r²SCAN predicts that PbHf(BO3)2 (space group R-3) has an Eb (hydrogenic acceptor) of 161.3 meV, an effective acceptor Bohr radius aA of 2.6 Å, a hydrogenic donor binding energy of 39.7 meV, an aB* of a hydrogen-like donor of 8.7 Å and a static dielectric constant for point-charge screening of 21.3. r²SCAN+rVV10 predicts that BiSbS3 (space group Pnma) has an Eb (hydrogenic acceptor) of 7.6 meV, an effective acceptor Bohr radius aA of 19.8 Å, a hydrogenic donor binding energy of 3.7 meV, an aB* of a hydrogen-like donor of 41.5 Å and a static dielectric constant for point-charge screening of 49.5. r²SCAN+rVV10 predicts that BiCuO₂ (space group P2₁/m) has an Eb (hydrogenic acceptor) of 79.1 meV, an effective acceptor Bohr radius aA of 4.3 Å, a hydrogenic donor binding energy of 15.7 meV, an aB* of a hydrogen-like donor of 21.2 Å and a static dielectric constant for point-charge screening of 22.0. r²SCAN+rVV10 gives SnSeS (space group P21/c) an Eb (hydrogenic acceptor) of 152.9 meV, an effective acceptor Bohr radius aA of 5.8 Å, a hydrogenic donor binding energy of 59.5 meV, an aB* of a hydrogen-like donor of 15.0 Å and a static dielectric constant for point-charge screening of 8.1. r²SCAN predicts that OsSi₂ (space group Cmce) has an Eb (hydrogenic acceptor) of 8.2 meV, an effective acceptor Bohr radius aA of 28.9 Å and a static dielectric constant for point-charge screening of 30.2. r²SCAN predicts that HfSnO₄ (space group Cmmm) has an Eb (hydrogenic acceptor) of 165.6 meV, an effective acceptor Bohr radius aA of 2.9 Å, a hydrogenic donor binding energy of 23.9 meV, an aB* of a hydrogen-like donor of 18.3 Å and a static dielectric constant for point-charge screening of 16.3. r²SCAN+rVV10 predicts that anti-K2NiF4-type Sr₄P₂O has an Eb (hydrogenic acceptor) of 53.8 meV, an effective acceptor Bohr radius aA of 4.4 Å, a hydrogenic donor binding energy of 5.7 meV, an aB* of a hydrogen-like donor of 38.1 Å and a static dielectric constant for point-charge screening of 32.4. r²SCAN predicts that Cd₂Si₂AsP₃ (space group C2) has an Eb (hydrogenic acceptor) of 30.0 meV, an effective acceptor Bohr radius aA of 18.7 Å, a hydrogenic donor binding energy of 32.9 meV, an aB* of a hydrogen-like donor of 17.4 Å and a static dielectric constant for point-charge screening of 12.5. r²SCAN predicts that BiAlO₃ (space group R3m) has an Eb (hydrogenic acceptor) of 30.2 meV, an effective acceptor Bohr radius aA of 6.7 Å, a hydrogenic donor binding energy of 4.5 meV, an aB* of a hydrogen-like donor of 45.5 Å and a static dielectric constant for point-charge screening of 35.8. r²SCAN+rVV10 gives Bi3InSn2Se8 (space group C2/m) an Eb (hydrogenic acceptor) of 3.4 meV, an effective acceptor Bohr radius aA of 42.7 Å and a static dielectric constant for point-charge screening of 49.5. r²SCAN+rVV10 gives Ruddlesden-Popper Ba2ZrO4 (space group I4/mmm) an Eb (hydrogenic acceptor) of 68.5 meV, an effective acceptor Bohr radius aA of 3.6 Å and a static dielectric constant for point-charge screening of 31.5. r²SCAN gives AlGeO₃ (space group P3̄1m) an Eb (hydrogenic acceptor) of 322.0 meV, an effective acceptor Bohr radius aA of 3.0 Å, a hydrogenic donor binding energy of 129.6 meV, an aB* of a hydrogen-like donor of 7.2 Å and a static dielectric constant for point-charge screening of 7.8.